compound	space group	case	theory	remark	surface energy per unit area [J/m2]
tetragonal GaNb(001) surface	I41/amd, No. 141	14.8 Å slab	PET-OMAD-S (machine-learned potential)	-	2.1
hexagonal IrBa(11-20) surface	P63/mmc, No. 194	5.3 Å slab	PET-OMat-S (machine-learned potential)	-	0.4
PbCdSnTe3	Imm2	(100) surface, 8.8 Å film	HSE06 hybrid DFT	doubtful: it includes the strain energy of another functional's geometry	0.2
orthorhombic Ir3Y2LaMg3(010) surface	Amm2, No. 38	12.5 Å slab	HSE12	doubtful: it includes the strain energy of another functional's geometry	1.3